Task: estimate the r2SCAN ΔSCF on r2SCAN+rVV10 geometries result for a surface Mg atom (bonded to 5 O, and to N of the adsorbate; 0.3 Å above the adsorbate-free surface's top heavy atom) beside the adsorbed product of the step SiMe3(NMe2) → SiMe3* + NMe2* on clean MgO(100) slab (at a coverage of 0.71/nm²) (remark: its lab check passed, but had no case like this; the product may have lower forms).
Answer: Mg 2p3/2 BE shift from the substrate signal 0.04 eV, initial-state contribution to the Mg 2p3/2 core-level shift relative to the substrate peak -0.05 eV and final-state component of the Mg 2p3/2 CLS (referenced to the substrate line) 0.09 eV